We ran HISS on W3MoO8 (Pm-3m) and found that its B0 is 339 GPa. We ran PBEsol on ZnRh3 (P-6m2) and found that its formation enthalpy is -0.10 eV per atom. We ran r2SCAN+SOC on AlAg5 (P4/mmm) and found that its density of electronic states g(E) within roughly 0.2 eV on either side of the Fermi level is 0.274 states/eV per atom. We ran r2SCANh on RhCsS2 (R-3m) and found that its calculated smallest direct gap is 2.185 eV.